PBEsol gives an antimony dopant on a titanium site (SbTi) in tetragonal lead(II) titanate (1-in-8 doping, with +2% equibiaxial strain parallel to (001)) (remark: doubtful) a total magnetic moment per cell of 0.110 μ_B and a maximum site-projected spin moment of 0.022 μ_B.
optB88-vdW gives a neutral sulfur-on-molybdenum antisite (SMo) (next to 3 S and 3 Se) in ordered MoS$_{0.5}$Se$_{1.5}$ [P$\bar{3}$m1, #164] (36 atoms per supercell) a total magnetic moment per cell of 0.098 μ_B and a maximum site-projected spin moment of 0.017 μ_B.
PBE gives a nitrogen dopant on a sulfur site (NS) (site 1 of 3) in PtSn$_2$S$_6$ [P$\bar{3}$m1, #164] (sublattice concentration 1/24) (remark: doubtful) a total magnetic moment per cell of 1.001 μ_B.
PBE predicts that a europium dopant on an aluminum site (EuAl) in AlAs (aluminium arsenide) (sublattice concentration 1/27) has a total magnetic moment per cell of 6 μ_B and a maximum site-projected spin moment of 6.474 μ_B.
LDA+U gives a vanadium dopant on a tungsten site in ordered W$_{0.5}$Mo$_{0.5}$O$_3$ [Pm, #6] (sublattice concentration 1/4) (remark: doubtful) a total magnetic moment per cell of 0.332 μ_B and a maximum site-projected spin moment of 0.034 μ_B.
PBE predicts that a neutral aluminum monovacancy (VAl) (site 5 of 6) in Al$_6$P$_5$As [P3m1, #156] (36 atoms per supercell) (remark: doubtful) has a total magnetic moment per cell of 0.979 μ_B.
SCAN gives a gallium dopant on a cadmium site (GaCd) in spinel cadmium dichromium tetraoxide (sublattice concentration 1/4) (remark: doubtful: the moment doesn't fit the electron count, so bands are partly filled on this k-mesh) a total magnetic moment per cell of 24.55 μ_B and a maximum site-projected spin moment of 2.928 μ_B.
LDA+U gives Li substituting for Be in BeZnO2 [P3m1] (1 in 9) (remark: doubtful) a total magnetic moment per cell of 0.315 μ_B and a maximum site-projected spin moment of 0.053 μ_B.
r2SCAN gives a tantalum dopant on a tungsten site (TaW) in WO$_3$ (tungstia) [Pmmn, #59] (1-in-8 doping, with -1% equibiaxial strain parallel to (100)) (remark: doubtful) a total magnetic moment per cell of 0.942 μ_B.
r2SCAN+rVV10 gives a neutral potassium monovacancy (VK) in NiK$_2$O$_2$ [I4/mmm, #139] (25-atom simulation cell, -1% equibiaxial strain parallel to (001)) a total magnetic moment per cell of 11 μ_B and a maximum site-projected spin moment of 1.368 μ_B.
PBEsol gives a neutral barium monovacancy (VBa) (site 2 of 2) in Sn$_2$ZrBa$_3$O$_9$ [P$\bar{3}$m1, #164] (45 atoms per supercell) (remark: doubtful: the moment doesn't fit the electron count, so bands are partly filled on this k-mesh) a total magnetic moment per cell of 1.864 μ_B and a maximum site-projected spin moment of 0.085 μ_B.
PBEsol gives an oxygen dopant on a fluorine site (OF) in CrCaF$_4$ [I4/mcm, #140] (sublattice concentration 1/16) a total magnetic moment per cell of 15 μ_B and a maximum site-projected spin moment of 3.423 μ_B.
PBE gives an antimony dopant on a tungsten site (SbW) (next to 6 Se) in a sheet of ordered WSe$_{1.75}$S$_{0.25}$ (Sb doping level: 25%) (remark: doubtful) a total magnetic moment per cell of 0.920 μ_B and a maximum site-projected spin moment of 0.158 μ_B.
PBEsol gives C substituting for N in wurtzite InN [P63mc] (1 in 18) (remark: doubtful) a total magnetic moment per cell of 0.060 μ_B and a maximum site-projected spin moment of 0.013 μ_B.
r2SCAN gives a carbon dopant on a nitrogen site (CN) (next to 4 Ga) in ordered In$_{0.2}$Ga$_{0.8}$N [I$\bar{4}$, #82] (sublattice concentration 1/15) (remark: doubtful: the moment doesn't fit the electron count, so bands are partly filled on this k-mesh) a total magnetic moment per cell of 0.777 μ_B and a maximum site-projected spin moment of 0.169 μ_B.
PBEsol gives a neutral manganese monovacancy (VMn) (site 1 of 2) in Mn$_2$O$_3$ (manganic oxide) [Ia$\bar{3}$, #206] (40 atoms per supercell) a total magnetic moment per cell of 57 μ_B and a maximum site-projected spin moment of 3.114 μ_B.